Computed values

amorphous In-Ga oxide (In:Ga = 1:1), O atom (bonded to 1 In and 2 Ga at 1.85 to 2.15 Å), defect-free, quenched sample 6 / r²SCAN with semicore states (remark: such values missed their lab check; a learned potential made the glass) / ¹⁷O quadrupole coupling constant (C_Q): 4.99 MHz